1. BiSbSe₃ (space group R3m), nanosheet, 1 layer: PBE+D3 (remark: doubtful: it includes the strain energy of another functional's geometry) formation energy -0.3 eV/atom
2. NiCoSi₂ (space group Pmc2₁): LDA (remark: doubtful: it includes the strain energy of another functional's geometry) formation energy -0.5 eV/atom
3. FeCo (space group P6̄m2): PET-OMat-S (machine-learned potential) (remark: not the ground state) formation energy 0.1 eV/atom
4. ordered Ta₀.₂₅Nb₀.₇₅SSe (space group P3m1): LDA (remark: doubtful: it includes the strain energy of another functional's geometry) formation energy -1.1 eV/atom
5. Sn2GeSiO8 (space group P-1): PBEsol+D3 formation energy -1.9 eV/atom
6. ordered Sr₀.₅Ca₁.₅HgSn (space group P4̄m2): BLYP formation energy -0.7 eV/atom
7. ordered W₀.₅Mo₀.₅Se₀.₅Te₀.₅S (space group P3m1): LDA (remark: doubtful: it includes the strain energy of another functional's geometry) formation energy -0.7 eV/atom
8. ordered BiSbSe₀.₅Te₂.₅ (space group Pm), nanosheet, 1 layer: PET-OMat-S+D3(BJ) (machine-learned potential) formation energy -0.1 eV/atom
9. WMoO6 (space group Pmn21): rev-vdW-DF2 formation energy -2.1 eV/atom
10. GeSb₂SeTe₃ (space group R3m), nanosheet, 1 layer: LDA formation energy -0.1 eV/atom
11. ordered SrHf₀.₅Ti₀.₅O₃ (space group Fm3̄m): MACE-MPA-0 (machine-learned potential) formation energy -3.4 eV/atom
12. Li3Al2 (space group R-3m): optB88-vdW (remark: doubtful: it includes the strain energy of another functional's geometry) formation energy -0.3 eV/atom
13. Ca4PAsI2 (space group C2/m): PET-MAD-S 1.6 (machine-learned potential) formation energy -1.7 eV/atom
14. In₂Mg₅ (space group C2/m): PET-MAD-S 1.6 (machine-learned potential) (remark: doubtful) formation energy -0.1 eV/atom
15. InGaP2N4O2 (space group P1): SevenNet-l3i5 (machine-learned potential) formation energy -0.7 eV/atom
16. Hf2SSe2Te (space group P3m1): r2SCAN (remark: doubtful: it includes the strain energy of another functional's geometry) formation energy -1.5 eV/atom
17. ordered In₀.₅Ga₀.₅Se (space group P3̄m1), nanosheet, 1 layer: LDA (remark: doubtful: it includes the strain energy of another functional's geometry) formation energy -0.5 eV/atom
18. ordered GeS₀.₅Se₀.₂₅Te₀.₂₅ (space group Pm): r2SCAN+rVV10 formation energy -0.2 eV/atom
19. IrPd2Ni3Si3 (space group Amm2): PBEsol formation energy -0.7 eV/atom
20. E-phase NiTiSi: PBEsol (remark: doubtful: it includes the strain energy of another functional's geometry) formation energy -0.9 eV/atom
21. ordered Sn₀.₅Ge₀.₅ (space group R3̄m): r2SCAN (remark: doubtful: it includes the strain energy of another functional's geometry) formation energy 0.1 eV/atom
22. WC-type CrC (space group P6̄m2): PW91 (remark: doubtful: it includes the strain energy of another functional's geometry) formation energy -0.1 eV/atom
23. Al₂Ga₂P₃N (space group Fmm2): PBE formation energy -0.5 eV/atom
24. AlInSc3N5 (space group Imm2): PET-OMat-S+D3(BJ) (machine-learned potential) formation energy -1.5 eV/atom